Computed values

With PBEsol+SOC, we obtain for HfAuCuIn (F-43m) a calculated electronic band gap of 0.0 eV.
With M08-HX, we obtain for CuSbS2 (Pnma) (at 3 GPa) an onset energy of strong light absorption (abs. coeff. 10/μm) of 4.658 eV, an optical reflectance for 589 nm light of 23.07 %, a real part of the complex refractive index at 589 nm of 2.848, an extinction coefficient k at 589 nm of 0.000, a real part of the complex refractive index at 193 nm of 3.016 and an extinction coefficient k at 193 nm of 2.125.
Calculations on La4Zn4Al3In (Pm) (-2.25% uniaxial strain along [100]) with r²SCAN yield a volume per atom of 23 Å³/atom.
Calculations on NbMoW2Ru4Co8 (I4mm, tetragonal) (at 2.5 GPa) with LDA yield an electronic density of states near the Fermi level (within about 0.4 eV) of 0.905 states/eV per atom.
With PBEsol, we obtain for MgFeF6 (R-3, rhombohedral) a degree of spin polarisation around E_F of 99.70 % and a maximum local spin moment of 3.287 Bohr magnetons.
With v2-sregTM, we obtain for PdAu4Ag3 (I4/mmm, tetragonal) (biaxial ε_∥ = +1.2%, (001) plane) an electronic density of states near the Fermi level (within about 0.2 eV) of 0.300 states/eV per atom.
With PBEsol, we obtain for Re3P (I-4, tetragonal) a ΔE_f of -0.1 eV atom⁻¹.
With SevenNet-0 (machine-learned potential), we obtain for NbIr2Cu3Al2 (P3m1, trigonal) a volume per atom of 15 Å³/atom.
Calculations on Fe2CoMn3 (P2/m) (on the lattice of Fe2CoPt3) with PBEsol yield an electronic density of states near the Fermi level (within about 0.2 eV) of 1.815 states/eV per atom, a degree of spin polarisation around E_F of -8.66 % and a maximum local spin moment of 3.215 Bohr magnetons.
Calculations on CaPdO3 (P63/mmc, hexagonal) (at 12 GPa) with LDA yield an electron band mass of 0.77 m_e.
Calculations on LuInS3 (Cmc21, orthorhombic) with HSE06+D3(BJ) yield a calculated electronic band gap of 2.9 eV.
Calculations on Aurivillius-phase BBN with MACE-MPA-0+D3(BJ) (machine-learned potential) yield a volume per atom of 14 Å³/atom.
Calculations on Mg4P2ClI (R-3m, rhombohedral) with vdW-DF3-opt2 (remark: doubtful: it includes the strain energy of another functional's geometry) yield a ΔE_f of -1.0 eV atom⁻¹.
With PBEsol, we obtain for FeCo2S4 (C2/m, monoclinic) a polycrystalline longitudinal sound velocity of 6.308 km/s, an isotropic aggregate V_S of 3.664 km/s and an elastic-constant Debye temperature T_D of 515.1 K.
Calculations on NaUO3 (Pm-3m) with r²SCAN yield a calculated electronic band gap of 1.3 eV.
With r²SCAN, we obtain for ordered PtTe0.5Se0.5 (P4/mmm, tetragonal) an electronic density of states near the Fermi level (within about 0.2 eV) of 0.496 states/eV per atom and an average v_F of 11.20 10⁵ m/s.